According to PBEsol, FrAuS (No. 63) has a volume of 34.2 Å³ per atom.
According to SevenNet-l3i5 (machine-learned potential), 2H-SiC (uniaxial strain ε = +1.2% along [1-100]) has an energy relative to the unstrained cell of 1.526 meV/atom and a uniaxial stress, positive in tension of 3.898 GPa.
According to PBEsol+SOC, TaZnGaAl (No. 119) (remark: doubtful: it includes the strain energy of another functional's geometry) has a formation energy of -0.16 eV per atom.
According to PBEsol on HSE06 bands+SOC, ScAlN2 (I41/amd) (-0.75% biaxial strain in the (001) plane) has an electron mobility at 300 K (mean over directions) of 205.0 cm²/(V s), an electron mobility at 300 K (in the strained plane, on average) of 166.4 cm²/(V s), an electron mobility at 300 K (normal to the strained plane) of 282.3 cm²/(V s), a hole mobility at 300 K (mean over directions) of 117.6 cm²/(V s), a hole mobility at 300 K (in the strained plane, on average) of 129.1 cm²/(V s) and a hole mobility at 300 K (normal to the strained plane) of 94.77 cm²/(V s).